We ran PBEsol on HSE06 geometries on C on Si's site (charge 0; 0.9 Å into the 4H-SiC from the interface; nearest its centre are C at 0.0 Å, O at 1.4 Å and N at 1.5 Å) in a stack of SiO$_2$/4H-SiC(11$\bar{2}$0) structure after nitridation (remark: atoms' shifts narrowly missed their lab check; one small model of the interface) and found that its initial-state Si 2p binding-energy shift caused by the defect (one atom 2.8 Å from the defect's centre, the highest in value of 3 sorts there) is 0.16 eV, its initial-state Si 2p binding-energy shift caused by the defect (mean over 4 atoms 2.9 Å from the defect's centre, the lower in value of 2 sorts there) is 0.04 eV, its initial-state Si 2p binding-energy shift caused by the defect (one atom 2.9 Å from the defect's centre, the higher in value of 2 sorts there) is 0.09 eV, its initial-state O 1s binding-energy shift caused by the defect (one atom 3.1 Å from the defect's centre) is -0.02 eV, its initial-state N 1s binding-energy shift caused by the defect (one atom 3.2 Å from the defect's centre) is -0.02 eV and its initial-state C 1s binding-energy shift caused by the defect (mean over 2 atoms 3.4 Å from the defect's centre) is -0.04 eV.